Computed values

Compound; Space group; Method; Energy separation between the two highest valence bands [eV]
HfO3Sr; P4mm, #99; DFT (r2SCAN); 0.00
ordered K1.5Li0.5Se; Ibam, #72; r2SCAN+rVV10; 0.00